Computed values

Calculations on tantalum diphosphide (TaP2) (space group P6/mmm, hexagonal) with DFT (PBEsol) yield a ΔEf of 0.13 eV atom⁻¹. Calculations on LiLa2CuO2S2 (space group P-4m2, tetragonal) with r2SCAN meta-GGA yield a lattice parameter a of 3.999 Å, a cell length c of 8.561 Å, a calculated density of 5.392 g/cm^3 and an average nearest-neighbor distance of 2.385 Å. Calculations on silver metaborate (AgBO2) (space group Cc, monoclinic) with HSE06 hybrid DFT yield a calculated bandgap energy of 2.77 eV. With r2SCAN meta-GGA, we obtain for Lu4SnN2S (space group P-6m2) a ΔEf of -1.70 eV atom⁻¹. Calculations on CaSO4 (space group Cmcm) with r2SCAN meta-GGA yield a calculated smallest direct gap of 6.331 eV. With HSE06+D3(BJ), we obtain for La4AsPCl4 (space group C2/m, monoclinic) a ΔEf of -2.26 eV atom⁻¹. With DFT-LDA, we obtain for Ba2AgP (space group R3m) (remark: without LO-TO splitting) a highest optical phonon frequency at Γ of 211 cm-1. With r2SCAN meta-GGA, we obtain for TaVWRu (space group P4mm) (-3% uniaxial strain along [110]) an electronic density of states near the Fermi level (within about 0.2 eV) of 0.423 states/eV per atom, a mean Fermi speed of 3.627 10⁵ m/s, an E_strained − E_unstrained of 11.75 meV per atom and a uniaxial stress (tension positive) of -8.249 GPa.